Computed values

formula & symmetry & system & functional & remark & result & measured \\
\hline
rock-salt BaSe & - & - & r²SCAN+rVV10 & - & heat of formation -2.40 eV per atom & formation enthalpy -89 kcal/mol, or -1.93 eV/atom (298.15 K) \\
ordered Ga1.5Al0.5O3 & P-1, #2 & - & r²SCAN+rVV10 & - & net spin moment 0.00 μB per atom & - \\
zinc-blende BP (100) surface & - & - & r²SCAN+rVV10 & may be polar & surface energy γ 2.64 J m⁻² & - \\
BaMnO4 & Pnma & double counting: following, kelvin: 600 & r²SCAN+DMFT at 600 K & - & relative DMFT spectral weight of the magnetic ions at the poorer gap edge (taken as 0 for no gap or a gap set by a wide band) 0.00 % & - \\
ZrSe5 & Cmcm & - & rev-vdW-DF2 & - & atomic volume 26.2 Å³/atom & - \\
Ba2HfTiO6 & Fm-3m & (210) surface & r2SCAN meta-GGA & - & surface energy γ 1.29 J m⁻² & - \\
ZnHfO3 & R-3, #148 & - & r2SCAN meta-GGA & - & net spin moment 0.00 μB per atom & - \\
NaV3O7 & Pmmn & - & HSE06 hybrid DFT & - & calculated minimum vertical gap between the valence and conduction bands 1.64 eV & - \\
BaAu3In3 & Pmmn, #59 & - & r2SCAN meta-GGA & - & atomic volume 24.3 Å³/atom & - \\
Gd2Ni7 & R-3m, #166 & - & r2SCAN meta-GGA & - & shear modulus G 62 GPa; elastic modulus (E) 162 GPa & - \\
Cu2HgSnSe3S & Cm & - & HSE06 hybrid DFT & - & calculated minimum vertical gap between the valence and conduction bands 0.43 eV; calculated E_g^SOC 0.38 eV & - \\
La2Zn17 & R-3m, #166 & - & r2SCAN meta-GGA & - & ρ_calc 7.46 g/cm^3; decomposition energy (negative if stable) -2 meV per atom; cohesive energy 2.03 eV per atom; total DOS at the Fermi energy 0.21 per eV per atom & - \\
C11b TaNi2 & - & - & r2SCAN meta-GGA & - & net spin moment 0.00 μB per atom & - \\
Mn2In2O7 & Fd-3m, #227 & - & r²SCAN+U & - & calculated minimum vertical gap between the valence and conduction bands 2.15 eV & - \\
Hf6N5 (10-1) surface & C2/m, #12 & - & RPBE & on (10−1), next to Hf & RPBE energy barrier for dissociative chemisorption of H2(g) 0.42 eV; E_TS for H2 dissociation in RPBE 0.42 eV; dissociative chemisorption energy of H2 with fragments on neighbouring sites at the RPBE level -0.82 eV & - \\
Mn31WN32 & I4/mmm, #139 & - & r2SCAN meta-GGA & - & largest local moment 3.70 μB; μ_0M_s 0.08 T; abs(P(E_F)) 1 %; lowest energy among non-FM spin configurations, referenced to FM -108 meV per magnetic atom & - \\